First-principles data

rhombohedral AlC7NSi7 (#160), carriers: electrons
functional: a thermal average over PBEsol's bands (fitted to HSE06's)
HSE06 conductivity effective mass of electrons: 0.308 m0

(114)-oriented tetragonal KO3Te surface (#79)
functional: r²SCAN
surface energy: 0.4 J m-2

Mg3Ga3N5 (P2/m)
functional: a fit to the RPA's screening (on r2SCAN's bands)
screening parameter μ: 1.34 Å⁻¹

hexagonal Ba2C12HF (#187)
functional: PBEsol
lowest principal resistivity ρ_min at room temperature (phonon scattering only): 6.79 μΩ-cm
ratio of the largest to the smallest principal resistivity: 153.11
phonon-limited electrical resistivity at 77 K from the Ziman formula: 1.53 μΩ-cm
relative temperature coefficient of the electron-phonon resistivity, d(ln ρ)/dT, at room temperature: 0.536 % per K
τ_Drude(300 K): 26.5 fs
ħω_p (PBEsol): 4.27 eV

ZnBeS2 (P-4m2), temperature: 300, grain: 20, mass of: Be, mass: 65.4
functional: Boltzmann equation in r2SCAN, with Be's mass set to 65.4
coherence fraction κC/(κP + κC) at room temperature from r2SCAN BTE calculations with one element's mass modified: 0.31 %
Γ_4ph/Γ_total of heat-carrying phonons at room temperature (r2SCAN, BTE, mass of one element changed): 7.3 %
phonon mean free path at 50% cumulative lattice thermal conductivity at room temperature (BTE, r2SCAN, one element's mass changed): 264.9 nm
r2SCAN phonon thermal conductivity in the a direction at room temperature from Boltzmann transport theory with one element's mass artificially altered: 26.80 W m-1 K-1
r2SCAN lattice thermal conductivity κ_lat in the b direction at room temperature from the Boltzmann transport equation with one element's mass altered: 26.80 W m-1 K-1
phonon thermal conductivity in the c direction at room temperature from the BTE with r2SCAN force constants and one element assigned a different mass: 23.11 W m-1 K-1

cubic PoRuZr (#216)
functional: HSE06
calculated minimum direct band gap: 0.49 eV

monoclinic ordered HgTa0.5Nb0.5S2 (#6)
functional: r2SCAN+rVV10
mean atomic volume: 22 Å³/atom

tetragonal Ge4In3PdRh2 (#139)
functional: linear response in r2SCAN
λep: 0.32